Computed values

rhombohedral KO3I [R3m], (11-20) surface, 9.2 Å film
functional: HSE06@PBE
ionization potential: 6.94 eV

InMnF3 [Ama2], (100) surface, 4.1 Å film
functional: GGA-PBEsol
remark: not the ground state
ionization potential: 5.27 eV

SrAu2SnS4 [I222], (100) surface, 9.7 Å film
functional: PBEsol+D3(BJ)
ionization potential: 5.44 eV

CaPS3, C substituting for P in a sheet, 1 in 6
functional: r²SCAN
remark: doubtful: the cell's symmetry or starting geometry may have kept it from a lower structure
ionization potential: 7.04 eV

(100) Rb2HOCl surface [P21/m], 12.5 Å slab
functional: TASK
ionization potential: 4.08 eV

(10-11) PbHfO3 surface [R-3], 13.9 Å slab
functional: r2SCAN+SOC
ionization potential: 5.55 eV

(11-20) La2LuScO6 surface [P3m1], 7.4 Å slab
functional: r2SCAN+rVV10
ionization potential: 4.34 eV

YFBr2 [P63/mmc], freestanding sheet, number of layers: 2
functional: r2SCAN+D3(BJ)
ionization potential: 7.84 eV

(010) Tl4InI5 surface [Immm], 13.7 Å slab
functional: HSE
ionization potential: 5.45 eV

Na4InBr5 [I4/m], (100) surface, 9.6 Å film
functional: LDA
ionization potential: 5.30 eV

Hf4TiSSe9 [Cm], sheet, 2 layers
functional: HSEsol
ionization potential: 6.03 eV

ScBi2SbSe6 [Cm], freestanding sheet, number of layers: 2
functional: HSE06+D3
remark: doubtful
ionization potential: 6.07 eV